DFT results

isolated neutral Be–Cl atom pair, lowest electronic state found, positive when Cl carries the partial positive charge
functional: scalar-relativistic r2SCAN
electric dipole moment at an internuclear distance of 0.07 Å: 2.50 D
electric dipole moment at an internuclear distance of 0.1 Å: 3.05 D
electric dipole moment at an internuclear distance of 0.125 Å: 3.14 D
electric dipole moment at an internuclear distance of 0.15 Å: 3.34 D
electric dipole moment at an internuclear distance of 0.2 Å: 3.58 D
electric dipole moment at an internuclear distance of 0.25 Å: 3.46 D

interstitial F atom beneath the C54-TiSi₂(111) surface with Si termination, axes a < b < c, the most weakly bound atom of an adsorbed layer of 10.3 F atoms/nm² (7 per cell), with the others left on the surface, most stable site up to 2.15 Å deep
functional: rev-vdW-DF2
remark: the clean surface is partly reconstructed; the layer reconstructs the surface, and other reconstructions may be lower
F vibrational frequency (lowest of three modes, frozen lattice): 236 1/cm
wavenumber ν̃ of the second highest of three localised fluorine vibrations in a static lattice: 290 1/cm
frequency ν of the stiffest of the three localized F modes with the host held fixed: 403 1/cm

the gas-phase ligand exchange RuCp2 + AlH3 → RuHCp + AlH2Cp
functional: transition-state theory with Eckart tunneling on r2SCAN-D4//ωB97X-D3(BJ)
remark: not checked against measurements; in ωB97M-V at 300 °C it's limited by the products' separation, so only an upper bound; one step's saddle wasn't found in DFT
log10 k at 100 °C (high-pressure limit, k in cm³ molecule⁻¹ s⁻¹): -43.5
log10 k at 200 °C (high-pressure limit, k in cm³ molecule⁻¹ s⁻¹): -35.5
log10 k at 300 °C (high-pressure limit, k in cm³ molecule⁻¹ s⁻¹): -30.2
log10 k at 400 °C (high-pressure limit, k in cm³ molecule⁻¹ s⁻¹): -26.5

rhombohedral molybdenum disulfide, point defect B(S), at the 3a Wyckoff position with 3 Mo nearest neighbours, average distance 2.40 Å
functional: r2SCAN+rVV10
QTAIM charge of the B atom with the defect in the -1 charge state: -0.33 e

ferroelectric orthorhombic hafnium oxide, vacancy-mediated nitrogen diffusion on the oxygen sublattice, path: the lowest for long-range travel along one line, charge -1
functional: HSE06
remark: a change of spin could lower the barrier; a rival form or path lies close; not checked against measurements
lowest principal value of the migration dipole tensor, P_saddle − ⟨P_ground⟩ with the ground state averaged over its orientations (positive when it dilates the lattice): -4.1 eV
second-largest eigenvalue of the migration dipole tensor P_sad − ⟨P_gs⟩, ground state averaged over its orientations, positive sign for dilation: 1.7 eV
largest principal value of the saddle-point elastic dipole tensor relative to the orientationally averaged ground-state dipole tensor (positive for lattice expansion): 13.1 eV

gas-phase reaction Hf(CH3O)3Cp + Si(NH2)4 → Hf(NHSi(NH2)3)(CH3O)3 + CpH, second reactant: a molecular model of an amino group; surface modeled: silicon nitride
functional: transition-state theory with Eckart tunneling on r2SCAN-D4//ωB97X-D3(BJ)
remark: not checked against measurements; another of the model's groups binds in the highest saddle, which may lie too low
log10 k at 100 °C (high-pressure limit, k in cm³ molecule⁻¹ s⁻¹): -21.6
log10 k at 200 °C (high-pressure limit, k in cm³ molecule⁻¹ s⁻¹): -20.5
log10 k at 300 °C (high-pressure limit, k in cm³ molecule⁻¹ s⁻¹): -19.7
log10 k at 400 °C (high-pressure limit, k in cm³ molecule⁻¹ s⁻¹): -19.1

In-Ga-Zn oxide (amorphous, 10:1:1 metal atomic ratio), Ga atom (bonded to 4 O; 3.44 Å from the defect) at interstitial H (charge -1; as H on metal; nearest metals In at 1.9 Å, In at 2.3 Å, In at 2.9 Å, Ga at 3.1 Å and Ga at 3.4 Å)
functional: HSE06 on r2SCAN geometries
remark: such values missed their lab check; a learned potential made the glass; usually not the lowest form at this charge
nuclear quadrupole coupling constant C_Q of ⁷¹Ga: -10.5 MHz

layered hexagonal GaN alloyed with La (8.33% of the cation sublattice), flat layers imposed, on a wurtzite-phase (0001) template at 0% epitaxial strain, single quasirandom Ga₄₄La₄N₄₈ supercell
functional: r2SCAN+rVV10
remark: not checked against measurements
energy above the wurtzite film: 507.7 meV per formula unit

wurtzite AlN with Yb on 25% of the cation sites, stress-free, one quasi-random Al36Yb12N48 cell, uniform polarization reversal through the layered hexagonal structure
functional: r2SCAN+rVV10
mean anion displacement relative to the cations: 1.115 Å
path-averaged effective charge of an anion: -3.00 e

aqueous [Ni(C3H4N2)(H2O)5]²⁺, octahedral, triplet, ligand bound by 1 ring N, protonated at ring N; ligand, in any protonation state: imidazole
functional: ωB97M-V/SMD//B3LYP-D4 with no outer waters
net atomic charge of nickel from intrinsic atomic orbitals: 1.39 e
intrinsic atomic orbital charge on the imidazole ligand: 0.15 e
mean q_IAO per H₂O ligand: 0.09 e
IAO charge on the most positive H: 0.434 e
unpaired spin population on the Ni atom: 1.77

zero-bias junction of w-Zn₀.₆₇Mg₀.₃₃O(0001) with N-terminated TaN(111) on both sides, 8 cation layers thick, ordered alloy with zigzag minority-cation chains, rock-salt TaN strained to match the film, abrupt single-domain model, interface with the polarization pointing away from it
functional: r2SCAN+rVV10
remark: not checked against measurements; an electrode reconstructed
areal density of Mg(film)–Ta(electrode) contacts: 3.7 per nm²
min. contact length (film Mg to electrode Ta): 2.96 Å
mean interfacial bond length between film Mg and electrode Ta: 2.96 Å

isolated neutral Ni–As atom pair, lowest electronic state found, positive when As carries the partial positive charge
functional: scalar-relativistic r2SCAN
electric dipole moment at an internuclear distance of 0.25 Å: -1.14 D
electric dipole moment at an internuclear distance of 0.3 Å: 0.45 D
electric dipole moment at an internuclear distance of 0.35 Å: 0.02 D
electric dipole moment at an internuclear distance of 0.4 Å: 0.09 D
electric dipole moment at an internuclear distance of 0.45 Å: 2.37 D
electric dipole moment at an internuclear distance of 0.5 Å: 3.22 D

MoF₆/CH₃OH thermal ALD process for Mo on Mo(321), doses: 10 Pa for 2 s then 100 Pa for 10 s, with 5 s purges
functional: a mean-field microkinetic model on rev-vdW-DF2 (worse than guessing on published processes)
remark: this model missed its lab check; every site acts as a step edge in the model; no growth of Mo, with solid MoF3 favoured; that may be false, as this functional puts deposition too far uphill
net Mo growth per cycle at 100 °C: 0.00 atoms/nm²
net Mo growth per cycle at 200 °C: 0.00 atoms/nm²
net Mo growth per cycle at 300 °C: 0.00 atoms/nm²
net Mo growth per cycle at 400 °C: -0.0053 atoms/nm²

Al(C₂H₅)(CH₃)* → Al(CH₃)* + C₂H₅* on Al-terminated Al₃Ti(110)
functional: rev-vdW-DF2
remark: this method puts whole depositions too far uphill
surface reaction energy ΔE, each adsorbate in its own cell: 0.01 eV

isolated neutral Ba–W atom pair, lowest electronic state found, head-on collision, vs. center-of-mass energy
functional: scalar-relativistic Hartree-Fock
remark: not checked against measurements; lacks spin-orbit coupling, which matters here
distance of closest approach at 3 eV: 2.318 Å
distance of closest approach at 10 eV: 1.899 Å
distance of closest approach at 30 eV: 1.598 Å
distance of closest approach at 100 eV: 1.290 Å

gaseous GaMe(OH2), name: aqua(methyl)gallium
functional: ωB97M-V//ωB97X-D3(BJ)
remark: not checked against measurements; more diffuse functions might bind the anion more; the ion is at best metastable; a dipole-bound anion wouldn't show in this basis
adiabatic electron affinity EA_ad (anion fragments into a weakly bound complex): -0.02 eV

ligand-exchange pathway from HfI₄ + SiH₂Cl₂ to HfClI₃ + SiH₂ClI in the gas phase
functional: transition-state theory with Eckart tunneling on ωB97M-V//ωB97X-D3(BJ)
remark: not checked against measurements
log10 k at 100 °C (high-pressure limit, k in cm³ molecule⁻¹ s⁻¹): -26.1
log10 k at 200 °C (high-pressure limit, k in cm³ molecule⁻¹ s⁻¹): -23.7
log10 k at 300 °C (high-pressure limit, k in cm³ molecule⁻¹ s⁻¹): -22.0
log10 k at 400 °C (high-pressure limit, k in cm³ molecule⁻¹ s⁻¹): -20.9

H atom adsorbed on Ru(0001) at a C₆H₆ precoverage of 1.3 nm⁻², A = 1.59 nm²
functional: RPBE//rev-vdW-DF2
remark: the same calculation in rev-vdW-DF2 missed its lab check on clean surfaces; the clean surface's cell may differ in width
change in adsorption energy relative to the clean surface (positive = weaker binding): 0.04 eV

m-ZrO₂(1̄11) hydroxylated with 4.5 bridging OH nm⁻², reaction [C2H3O2]* + Hf(NMe2)4 → NMe2* + [C2H3O2]Hf(NMe2)3* (Hf(NMe2)4 = tetrakis(dimethylamido)hafnium) at a full inhibitor layer of acetic acid (bound by AcOH + OH* → C2H3O2* + H2O; 4.5 per nm²), less one molecule per cell,, 1.33 nm² supercell, gas pressure 10 Pa
functional: transition-state theory on ωB97M-V//r2SCAN+rVV10
remark: not checked against measurements; an unconfirmed saddle; in the adsorbed product the ligand only bridges to the surface; the product can fall back, so it assumes a further step that takes 1 s; with estimated vibrations
log10 of net reaction events per site per second at 150 °C, disregarding competing reactions: -11.7
log10 of net reaction events per site per second at 250 °C, disregarding competing reactions: -13.5
log10 of net reaction events per site per second at 350 °C, disregarding competing reactions: -14.8

h-boron nitride, point defect Nb(B)
functional: r2SCAN+rVV10 with HSE06 band edges
remark: less sure for a partly filled d or f shell; the host's gap may be too narrow
(+/0) charge transition level above the VBM: 2.80 eV
(+/0) charge transition level below the CBM: 2.71 eV
(0/-) charge transition level above the VBM: 4.48 eV
(0/-) charge transition level below the CBM: 1.03 eV
(-/2-) charge transition level above the VBM: 5.18 eV
(-/2-) charge transition level below the CBM: 0.33 eV

YAG (YAG), point defect Ruᵢ
functional: HSE06
remark: a lower state may be missing; less sure for a partly filled d or f shell; an unsure finite-size correction; the host's gap may be too narrow; this method missed its lab check
(5+/4+) charge transition level above the VBM: 0.65 eV
(5+/4+) charge transition level below the CBM: 5.64 eV

non-crystalline In-Zn oxide of metal composition In:Zn = 1:3, O atom (bonded to 4 Zn; 3.86 Å from the defect) at an O vacancy (charge +2; the missing O was bonded to 2 In and 2 Zn; nearest metals In at 1.6 Å, Zn at 2.8 Å, In at 2.8 Å, Zn at 3.2 Å and Zn at 3.2 Å)
functional: r²SCAN
remark: not checked against measurements; a learned potential made the glass; includes a lasting rearrangement of the glass; without the cell's charged background, about 0.2 eV higher per unit of positive charge; with the core hole its sign may differ
initial-state chemical shift of the O 1s binding energy from its mean in the defect-free film: 0.08 eV
O 1s BE shift (initial state only, same atom, defective minus pristine): 0.34 eV

gaseous MoCp(OH), name: (cyclopentadienyl)(hydroxo)molybdenum
functional: B2GP-PLYP-D3(BJ)//ωB97X-D3(BJ)
remark: not checked against measurements
ionization energy without geometry relaxation: 6.32 eV
IP_ad: 6.15 eV

isolated neutral As–Br atom pair, energy: CM frame, scattering: classical, potential: repulsive part, state: lowest found
functional: scalar-relativistic ωB97M-V
remark: not checked against measurements
elastic momentum-transfer cross section Q_m at 100 eV: 4.24 Å²
elastic momentum-transfer cross section Q_m at 300 eV: 2.58 Å²
elastic momentum-transfer cross section Q_m at 1000 eV: 1.41 Å²
elastic momentum-transfer cross section Q_m at 3000 eV: 0.737 Å²

aqueous complexation equilibrium Cu(H₂O)₄⁺ + C₅H₅N = Cu(C₅H₅N)(H₂O)₂⁺ + 2 H₂O, ligand, in any protonation state: pyridine
functional: ωB97M-V/SMD//B3LYP-D4 with 12 explicit outer waters plus a DLPNO-CCSD(T) correction found without them
remark: the same calculation in ωB97M-V/SMD missed its lab check; the method's mean absolute error on like measurements is 2.3 log units
log10 K_assoc at T = 25 °C: 7.4

wurtzite ZnO co-doped with Li (16.7% of cation sites) and Sc (16.7% of cation sites), no applied stress, one SQS realization with cell contents Zn₃₂Li₈Sc₈O₄₈
functional: PBEsol
remark: not checked against measurements
longitudinal wave velocity along the c axis at constant electric displacement: 5.72 km/s

amorphous Si3N4 with 4.3 F and 4.3 NH per nm², reaction F* + BuSH → SBu* + HF (BuSH = butanethiol), 1.16 nm² cell
functional: rev-vdW-DF2//r2SCAN+rVV10
remark: r2SCAN+rVV10 missed its lab check on barriers; its edge-sharing tetrahedra may be unusually reactive; one patch of a glass that a learned potential made; the slab has a lower form
activation barrier relative to the adsorbed state: 1.68 eV
ΔE‡ relative to the separated reactants: 1.03 eV

tungsten disilicide (WSi₂) (space group I4/mmm), freestanding [100]-oriented nanowire, 1.65 nm in diameter,, 51 atoms/cell, cell formula W₁₇Si₃₄
functional: r²SCAN
broken-bond fraction of the ideal bulk-truncated structure (bulk bonds ≤ 3.13 Å): 16 %
share of atoms with fewer nearest neighbours than in the bulk (ideal cut): 45 %

intact N₂ molecule in the interstitial space of amorphous In–Ga–Zn oxide (In/Ga/Zn = 5/1/3), at a site beside a void where it rests at charge 0 as an N2 molecule, with N bonded to In at 2.63 Å, and N bonded to Zn at 2.14 Å, Fermi level at the conduction band minimum, against N2 gas
functional: HISS
remark: a learned potential made the glass; not checked against measurements; without dispersion; one site in one model
formation energy in charge state 0: 2.04 eV

Al₀.₇₅Sc₀.₂₅N (wurtzite), In content 16.7% of cation sites, 0 GPa, one Al₂₈Sc₁₂In₈N₄₈ quasirandom supercell, lowest of the unconstrained ferroelectric switching paths found, 48 formula units
functional: HSE06 on r2SCAN+rVV10 geometries
remark: not checked against measurements
energy barrier to polarisation reversal, ΔE_b: 72.3 meV per formula unit

Pca2₁ Hf₀.₇₅Zr₀.₂₅O₂ with 6.25% Sr on cation sites, compensated by vacancies on 3.12% of O sites, no applied stress, one SQS realization with cell contents Hf₂₃Zr₇Sr₂O₆₂
functional: r2SCAN+rVV10
remark: not checked against measurements
B_H: 201 GPa
Hill shear modulus, G_H: 102 GPa

Si-Si bond scission (Si cluster model: Si(SiH₃)F₂-SiH₃, etchant: aqueous HO₂⁻, O-O bond unbroken), 3 added explicit waters, c(etchant) = 1 mol/L, along the associative path
functional: B3LYP-D4/C-PCM
remark: this method missed its lab check; rough, as its top isn't a saddle
Gibbs free energy at 25 °C of the upper point relative to the lower point (points taken from the ωB97M-V barrier): 60.9 kJ/mol